Simulation summary

cubic gallium antimonide, point defect Mn$_\text{i}$ by HSE06 hybrid DFT (remark: the guest may have taken a host atom's site; this charge state isn't settled) → distance from the Mn atom to its nearest neighbour, Ga (charge -1) 2.59 Å